Calculated properties

formula & space group & case & method & result & lab value \\
\hline
Zr$_2$CN & R-3m & - & optB86b-vdW & ΔH$_f$ -1.5 eV atom⁻¹ & - \\
(71-1)-oriented Zr$_5$N$_2$ surface & C2/c & - & r²SCAN & surface energy σ 2.0 J m⁻² & - \\
KIn$_2$Sb$_2$ & C2/m & - & r2SCAN+rVV10, for the best-conducting or the mean polarisation & photon energy at which the interband ε$_2$ reaches 1 for the best-conducting or the mean polarization 0.86 eV & - \\
kappa-gallia & - & - & r²SCAN & ε$_∞$ 3.88; lowest optical phonon frequency at Γ 78 cm⁻¹; ω$_{max}$(Γ) with LO–TO splitting 778 cm⁻¹; average frequency ω$_{avg}$ of the polar lattice vibrations 145 cm⁻¹ & Ga2O3 (C2/m): electronic permittivity 3.7 (square of refractive index) \\
SrAg$_3$F$_6$ & P2$_1$/c & - & r²SCAN & G 12 GPa; elastic modulus 33 GPa & - \\
Cd2SeS & P3m1 & - & AMSET without the carriers' screening of phonons (r2SCAN's bands fitted to HSE06's, with spin-orbit coupling) & AMSET-calculated electron mobility μ$_e$ at 300 K 295 cm² V⁻¹ s⁻¹; (S²σ)_max (n-type, T = 300 K, AMSET) 2.4 μW/(cm K²); n-type Seebeck coefficient S (10¹⁹ cm⁻³, 300 K, AMSET) -95 uV/K; maximum figure of merit zT under electron doping at 300 K using an assumed lattice thermal conductivity 0.07; electron mobility μ$_e$ at 300 K along the second-highest-mobility axis (AMSET) 289 cm² V⁻¹ s⁻¹; polar optical phonon scattering rate of electrons in the pure crystal at 300 K 36.6 per ps & - \\
SrPbO2 & P21/m & temperature: 300 & Boltzmann equation in the hybrid HSE06+D3 & HSE06-BTE ⟨κ$_l$⟩ at 300 K 4.54 W/(m·K); phonon thermal conductivity κ$_{ph}$ in the direction where it is lowest, from the Boltzmann equation with HSE06 at 300 K 1.42 W/(m·K); κ$_L$,max/κ$_L$,min at 300 K (HSE06, BTE) 5.76; average fractional linewidth Γ/ω at T = 300 K from the HSE06 phonon BTE 3.08 %; coherence fraction κ$_C$/κ$_L$ at 300 K (HSE06, BTE) 3.97 % & - \\
ScNi$_5$ & P6/mmm & - & r²SCAN & G 86 GPa; elastic modulus 221 GPa & - \\
barium digermanate (BaGe$_2$O$_5$) & Cmce & temperature: 300 & HSE06 & HSE06 lattice thermal conductivity κ$_{lat}$ in the c direction at 300 K from the phonon Boltzmann equation 2.04 W/(m·K) & - \\
BaLaSi2 & Cmcm & (041) surface & r²SCAN & work function 2.1 eV & - \\
BiSc$_4$Te$_3$ & R3m & - & r2SCAN+rVV10 & B$_0$ 68 GPa & - \\
cubic magnesium germanide & - & - & Boltzmann equation in r2SCAN & relative coherence contribution to the lattice thermal conductivity at 300 K (BTE, r2SCAN) 2.10 %; κ$_L$ anisotropy (max/min) at 300 K from the r²SCAN phonon BTE 1.00; lowest directional κ$_L$ at 300 K (r2SCAN, phonon BTE) 10.12 W/(m·K); mean relative phonon linewidth at 300 K (BTE, r2SCAN) 1.14 %; κ$_l$,avg (300 K, phonon BTE, r2SCAN) 10.12 W/(m·K); average lattice thermal conductivity at 300 K for a grain size of 20 nm (r2SCAN) 5.02 W/(m·K) & thermal conductivity 0.1 W/(cm K) (298 K, modulated Angström method) \\